r²SCAN predicts that La₂SiO₄(CN₂) [#2] has an electronic permittivity of 3.76, an ionic permittivity of 9.89, a refractive index of 1.94, a birefringence of 0.257, a reflectance below the gap of 0.102 and an electronic polarisability of 16.1 Å³ per formula unit.
r2SCAN+rVV10 gives Bi₂Se₂S [#160] a calculated least direct gap of 0.87 eV and a calculated band gap with spin-orbit coupling of 0.22 eV.
r²SCAN predicts that chalcopyrite CuBS₂ has a Frohlich mass (hole) of 0.90 m_e and a Frohlich mass (electron) of 0.46 m_e.
r2SCAN+U predicts that MnPdTeO₆ [#163] (at a temperature of 300 K) has a median free path (heat carriers) of 48 nm, a median speed (heat carriers) of 3.1 km/s and a median lifetime (heat carriers) of 15 ps.